Simulation summary

Formula, Space group, Method, Result
Y₂Cu₃Al₅, Ibam, DFT (r2SCAN), ratio of absorption cross-section to particle volume for a small sphere suspended in water at wavelengths of 400 to 700 nm 16 μm²/μm³; ratio of absorption cross-section to particle volume for a small sphere suspended in water at wavelengths of 700 to 1350 nm 7.2 μm²/μm³
GdScH₂Br₄, P6̄m2, r²SCAN+rVV10, number of 5d electrons per gadolinium atom in filled states 2.0; number of 4f electrons per gadolinium atom in filled states 7.1; occupied Gd 4f band center relative to the valence band maximum -3.87 eV; number of 3d electrons per scandium atom in filled states 1.7; number of 1s electrons per hydrogen atom in filled states 1.2; occupied H 1s band center relative to the valence band maximum -2.73 eV
Ba₃Ga₃Si, Imm2, DFT (r2SCAN), logarithmic volume derivative of the magnetic moment -1.42; incompressibility K 29.5 GPa
BaGdAuS3, Cmcm, DFT (r2SCAN), EFG V_zz (Ba) -2.24 ×10²¹ V/m²; barium electric field gradient (EFG) asymmetry parameter 0.20; unsigned quadrupole coupling constant (QCC) of Ba 12.8 MHz; highest Ba NQR frequency 6.43 MHz; EFG V_zz (Gd) 6.06 ×10²¹ V/m²; gadolinium electric field gradient (EFG) asymmetry parameter 0.13
Sr₂MgPt₂In₃, Cm, DFT (r2SCAN), ρ × λ (worst axis) 30.9 ×10⁻¹⁶ Ω m²
V₂Ag₃Sb₄, P6₃/mmc, DFT (r2SCAN), ⟨V_Bader⟩(V) 11.9 Å3; ⟨V_Bader⟩(Ag) 18.8 Å3; ⟨V_Bader⟩(Sb) 27.8 Å3
Zr₅Sn₂Ge₂, Cmce, DFT (r2SCAN), ratio of absorption cross-section to particle volume for a small sphere suspended in water at wavelengths of 400 to 700 nm 14 μm²/μm³; ratio of absorption cross-section to particle volume for a small sphere suspended in water at wavelengths of 700 to 1350 nm 5.9 μm²/μm³
Y₆C₂S, C2/m, DFT (r2SCAN), average interband contribution to Im(ε) in the 800–2500 nm range 19
ordered AgI₀.₂₅Cl₀.₇₅, I4̄2m, r²SCAN+rVV10, effective mass of conduction electrons within the a–b plane 0.29 m₀; electron mass parallel to the c-axis 0.28 m₀
CoNi₂AuAl₄, R3̄m, DFT (r2SCAN), N(E_F) including spin-orbit coupling 0.26 per eV per atom
YRh₃Ge₂, P6₃/mmc, DFT (r2SCAN), optical reflectivity R at 450 nm 43 %; optical reflectivity R at 550 nm 47 %; optical reflectivity R at 633 nm 49 %; optical reflectivity R at 650 nm 49 %
RbGdW2O8, C2/c, DFT (r2SCAN), effective electron mass at 18° to the a direction 2.4 m₀; m_e* at 18° from the ab-plane normal 3.4 m₀; electron effective mass along b 28 m₀